[DFT (r2SCAN)] CaNiOs3Sb12 (R-3): volumetric mass density = 8.73 g/cc, atomisation energy per atom = 3.86 eV/atom, total DOS at the Fermi energy = 0.002 per eV per atom
[Boltzmann equation in PET-MAD, on a structure that the potential relaxed and DFT didn't] AlGa4KP6Sn (P3m1), temperature: 300: MLIP-BTE ⟨κ_lat⟩ at 300 K = 13.07 W m-1 K-1, phonon thermal conductivity in the direction of highest conductivity at 300 K from Boltzmann transport calculations with an ML potential = 17.88 W m-1 K-1, lattice thermal conductivity along the least conductive direction at 300 K (BTE, machine-learned potential) = 3.46 W m-1 K-1, max-to-min anisotropy ratio of the phonon thermal conductivity at 300 K from BTE calculations with a machine-learned force field = 5.16, isotropic average of κl at 300 K in the absence of isotopic disorder (MLFF-based Boltzmann transport calculation) = 13.80 W m-1 K-1, MLIP-BTE average phonon linewidth normalized by frequency at 300 K = 0.60 %